Computed values

We ran ωB97M-V//ωB97X-D3(BJ) on gaseous SiF4(NMe3) (name: tetrafluoro(trimethylamine)silicon) and found that its change in the cation's energy on relaxing from the neutral's geometry (the cation is in loosely held pieces) is -2.92 eV.
We ran ωB97M-V//ωB97X-D3(BJ) on gaseous Sb(iPr)Cl2 (name: dichloro(isopropyl)antimony) and found that its change in the cation's energy on relaxing from the neutral's geometry is -0.45 eV.
We ran ωB97M-V//ωB97X-D3(BJ) on gaseous MnOBr2 (name: dibromooxomanganese) (remark: spin-contaminated) and found that its change in the cation's energy on relaxing from the neutral's geometry (the cation is rearranged) is -1.00 eV and its change in the anion's energy on relaxing from the neutral's geometry is -0.55 eV.
When gaseous FeF3 (name: iron trifluoride) is calculated with ωB97M-V//ωB97X-D3(BJ), the change in the cation's energy on relaxing from the neutral's geometry is -0.73 eV and the change in the anion's energy on relaxing from the neutral's geometry is -0.31 eV.